| compound | case | theory | remark | C_Q (e²qQ/h) of ⁶⁷Zn [MHz] |
|---|---|---|---|---|
| underdense amorphous InGaZnO₄ of density 5.24 g/cm³ | Zn atom (bonded to 4 O; 3.86 Å from the defect) at an O vacancy holding one H (charge -1; as H on metal; the missing O was bonded to 2 In and 2 Zn; nearest metals In at 1.5 Å, In at 2.1 Å, Zn at 2.5 Å, Zn at 2.6 Å and Ga at 3.9 Å) | LAK on r²SCAN geometries | such values missed their lab check; a learned potential made the glass; metals trap two of the electrons, and in HSE06 such forms are almost never as stable as charge +1 | -8.6 |